First-principles data

Formula	Space group	Case	Theory	Remark	Result
V2Ir3Al	P4/mmm	Zn substituting for Al, 1 in 4	MS-PBEl	-	density of states within about 0.4 eV of the Fermi level 0.769 states/eV per atom
Rh5V4	I4/mmm	(100) slab, t_film = 8.0 Å	r2SCAN+D3(BJ)	-	density of states within about 0.2 eV of the Fermi level 1.272 states/eV per atom
D019 Ir3W	P63/mmc	substitutional gold impurity at the iridium site, 1 out of 18	r2SCAN+rVV10	-	substitution energy 1.94 eV
BiAlSe	-	ultrathin sheet	DFT-LDA	-	ionization energy 4.66 eV
Ca4La2As3O2	I4/mmm	(101) surface, 8.9 Å film	DFT-LDA	-	density of states within about 0.2 eV of the Fermi level 0.514 states/eV per atom
NiRb2Cl5	I4mm	(100) slab, t_film = 17.6 Å	PET-OMat-S (machine-learned potential)	-	surface energy 0.11 J/m2
Al2RuTi	F-43m	-	PBEsol+DMFT	-	largest lasting moment of a d shell in the paramagnet 0.040 μB; largest instantaneous moment of a d shell 1.614 μB
La6Ge2AsTe3	P-1	neutral native germanium interstitial, 36-site supercell, all Δμ = 0 relative to the elemental phases	HSE06 hybrid DFT	doubtful: it includes the strain energy of another functional's geometry	formation energy 1.70 eV
VSe	Cmcm	Ta substituting for V, 1 in 16	HSE06 hybrid DFT	-	computed widest gap near the Fermi level 1.404 eV; computed gap between filled and empty levels 1.404 eV; net spin moment of the cell 0.000 μB; largest spin moment on one atom 2.616 μB
Sr3Ag2	R-3	Ba substituting for Sr (14-fold site), 11.1% Ba	HISS	-	density of states within about 0.4 eV of the Fermi level 0.650 states/eV per atom
Mo2WSe4Te2	Cm	-	DFT-LDA	doubtful: it includes the strain energy of another functional's geometry	formation energy -0.45 eV/atom
Au2SeCl2	P-1	-	GGA-PBEsol	-	elastic Debye temperature 115.2 K